Computed values

[rev-vdW-DF2] In3La5O (Fmmm, orthorhombic), Ge substitutional on In (Ge_In) (9-fold site), substituted fraction x = 1/12 (remark: doubtful: the average over energy may be far from the value at the Fermi level itself, and can even change the other way): DOS within ~0.4 eV of EF = 1.033 states/eV per atom
[r2SCAN] GaNi3Pt4 (C2/m, monoclinic), neutral Ni vacancy (V_Ni) (next to 4 Ni and 8 Pt), 32-atom supercell: DOS within ~0.4 eV of EF = 0.817 states/eV per atom, DOS spin polarization near EF = -52.25 %, total spin moment ms of the cell = 12.38 μ_B, largest on-site spin moment = 0.938 μ_B
[PBEsol] Heusler Co2FeSi, Cu substitutional on Co (Cu_Co), substituted fraction x = 1/16: DOS within ~0.4 eV of EF = 1.040 states/eV per atom, DOS spin polarization near EF = -64.21 %, total spin moment ms of the cell = 40.66 μ_B, largest on-site spin moment = 2.730 μ_B
[HSEsol] AlGa2Rh4Y (R-3m, rhombohedral), neutral Y vacancy (V_Y), 32-atom supercell: DOS within ~0.4 eV of EF = 0.172 states/eV per atom
[HISS] ErIr2Si2 (I4/mmm, tetragonal), Rh substitutional on Ir (Rh_Ir), 25% Rh-doped: DOS within ~0.4 eV of EF = 0.229 states/eV per atom, DOS spin polarization near EF = 1.21 %, total spin moment ms of the cell = 5.983 μ_B, largest on-site spin moment = 3.009 μ_B
[PBEsol] Cu6InO8 (I4/mmm, tetragonal), P substitutional on O (P_O), substituted fraction x = 1/16: DOS within ~0.4 eV of EF = 0.410 states/eV per atom
[PBEsol] In3Se8Sn3 (R-3m, rhombohedral): DOS within ~0.4 eV of EF = 0.404 states/eV per atom
[LDA] Rh7Pt5 (C2/m), Au substituting for Rh (next to 5 Pt and 7 Rh), 1 in 21: DOS within ~0.4 eV of EF = 1.547 states/eV per atom
[TM] AuIn2Ni3 (P-6m2, hexagonal): DOS within ~0.4 eV of EF = 0.732 states/eV per atom
[r2SCAN] CrMoTiV5 (Immm, orthorhombic): DOS within ~0.4 eV of EF = 1.413 states/eV per atom, mixing energy relative to TiV5Mo2 and TiV5Cr2 in the I4/mmm structure = 8.211 meV atom⁻¹
[r2SCAN+SOC] D022 tantalum trialuminide (I4/mmm, tetragonal), Li substitutional on Al (Li_Al) (site 1 of 2), substituted fraction x = 1/27: DOS within ~0.4 eV of EF = 0.225 states/eV per atom
[r2SCAN+SOC] F2OSb2Sr2Zr2 (I4/mmm, tetragonal), neutral Sr vacancy (V_Sr), 36-atom supercell: DOS within ~0.4 eV of EF = 0.281 states/eV per atom
[r2SCAN] Nb3S (C2, monoclinic): DOS within ~0.4 eV of EF = 0.582 states/eV per atom
[HSE06] ordered LaAgSi0.5Sn0.5 (P3m1, trigonal), neutral Si vacancy (V_Si), 24-atom supercell (remark: doubtful: the cells may differ in a second way, such as a distortion that only some of them made, so their differences needn't come from the stated change): DOS within ~0.4 eV of EF = 0.355 states/eV per atom
[LDA] Al2As3In2N (Amm2, orthorhombic), neutral As antisite on the N site (As_N), 32-atom supercell: DOS within ~0.4 eV of EF = 0.138 states/eV per atom
[HSE12s] YZrCu4Si4 (P4/mmm), Fe substituting for Cu, 25% Fe: DOS within ~0.4 eV of EF = 0.251 states/eV per atom, DOS spin polarization near EF = -24.10 %, total spin moment ms of the cell = 2.066 μ_B, largest on-site spin moment = 2.607 μ_B